## ordered Hf0.25Zr0.75S1.5Se0.5 (P2/m, monoclinic), vanadium incorporated on the Zr sublattice (site 3 of 3), 1 of 6 replaced
rVV10 results
total spin moment per cell: 1 μB
maximum atom-resolved spin moment: 1.176 μB

## O4SnV (I41md, tetragonal), (100) surface plane, 9.8 Å thick
r2SCAN+D3(BJ)-ATM results
WF: 5.27 eV

## Sr2AlNbO6 (Fm-3m), Zn substituting for Al, 1 in 4
AM05 results
remark: doubtful: it includes the strain energy of another functional's geometry
ΔE_sub: 6.21 eV

## GeN3Ti4 (P63/mmc, hexagonal)
PBEsol results
bulk modulus B0: 227 GPa

## chalcopyrite copper gallium ditelluride (I-42d, tetragonal), Sb incorporated on the Cu sublattice (SbCu), 1 of 8 replaced
r2SCAN results
length of lattice vector a: 6.117 angstrom
c-axis length: 12.26 angstrom
avg. dopant–NN distance (4 neighbors): 3.011 angstrom
ΔV_atom/V_atom: 4.935 %

## Ba2MgRuO6 (Fm-3m), Fe substituting for Mg, 1 in 4
HISS results
remark: not the ground state
total spin moment per cell: 14 μB
maximum atom-resolved spin moment: 4.236 μB

## Nb4Sn3 (I4/mmm), Al substituting for Sn (14-fold site), 1 in 15
PBEsol results
D(E) averaged from about 0.4 eV below to about 0.4 eV above EF: 0.563 states/eV per atom

## Al3Cu2Ir2Ru3 (P-1, triclinic), neutral vacant Ir site (VIr), 30 atoms per supercell, pure elements as reference
HSE06 results
remark: doubtful: it includes the strain energy of another functional's geometry
defect formation energy: 1.66 eV